Calculations on EuNbO$_4$ [I4$_1$/amd, #141] with r2SCAN (remark: the magnetic order is undecided) yield a maximum atomic magnetic moment μ$_{max}$ of 5.92 μ_B, a μ$_{0M}$ of 0.00 T and an E(lowest non-FM order) − E(FM) of 0.0 meV per magnetic atom.
With r2SCAN, we obtain for RbBF$_4$ [I$\bar{4}$, #82] a net magnetic moment μ of 0.00 μB per atom.
Calculations on PrOs$_4$Si$_2$ [Cmmm, #65] with PBE (remark: 4f moments left out) yield a net magnetic moment μ of 0.00 μB per atom.
With HSE06, we obtain for Na$_2$MgH$_4$ [Pbam, #55] a calculated E$_{gap}$ of 4.47 eV.
With r2SCAN, we obtain for Li2VCl4 [Imma] a maximum atomic magnetic moment μ$_{max}$ of 2.46 μ_B, a μ$_{0M}$ of 0.00 T and an E(lowest non-FM order) − E(FM) of -16 meV per magnetic atom.
With r²SCAN+rVV10, we obtain for Pt$_4$Se$_3$Cl$_2$ [C2/c, #15] a cell volume per atom of 21.7 Å3/atom.
With r2SCAN, we obtain for Tm$_5$Al$_2$Si [Cmcm, #63] (remark: 4f levels left out) a calculated E$_{gap}$ of 0.00 eV.
With r²SCAN+U, we obtain for Ag$_3$Cu$_3$Mn$_2$O$_{10}$ [C2/m, #12] a ρ of 5.79 g cm⁻³ and an energy relative to competing phases of 19 meV atom⁻¹.
Calculations on Li$_4$CaEuPb$_2$ [P4/mmm, #123] (U: 5, valence: 2) with r²SCAN+U, with Eu²⁺ and U = 5 eV yield a position of the highest occupied 4f level (r2SCAN+U) of -2.3 eV and a position of the lowest unoccupied 4f level (r2SCAN+U) of 7.8 eV.
With r²SCAN+rVV10, we obtain for Pb$_2$MnTcO$_6$ [P6$_3$mc, #186] a net magnetic moment μ of 0.00 μB per atom.
Calculations on Rb$_2$MnBr$_4$ [I4/mmm, #139] with r²SCAN+U+rVV10 fit to orders, mean field yield a mean-field Néel temperature T_N from energy mapping of 106 K.
Calculations on Na4Ni3FeO8 [C2/m] with r2SCAN yield a net magnetic moment μ of 0.00 μB per atom.
Calculations on Cu2ZnSnSeS3 [P1] with HSE06 yield a net magnetic moment μ of 0.00 μB per atom.
Calculations on Ag$_2$Se [P4/nmm, #129] with r²SCAN+D4 yield a net magnetic moment μ of 0.00 μB per atom.
Calculations on Ag$_2$BaCdC$_6$N$_6$ [P1, #1] with a learned potential, which relaxed it where DFT didn't yield a MLIP-relaxed volume of 20.33 Å3/atom, a MLIP formation energy of the MLIP-relaxed structure of 0.124 eV atom⁻¹ and an energy above the hull after geometry optimization with a machine-learning force field alone of 367 meV atom⁻¹.
With G0W0 from r²SCAN, we obtain for FeCrRh2O6 [R3] (start: r²SCAN) a r2SCAN+G0W0 band gap of 1.58 eV, a smallest direct QP gap between same-spin bands from single-shot GW on r2SCAN of 1.70 eV, a CBM spin splitting (G0W0, r²SCAN starting point) of 0.85 eV and a spin splitting ΔE$_{VBM}$ (G₀W₀/r²SCAN) of 0.18 eV.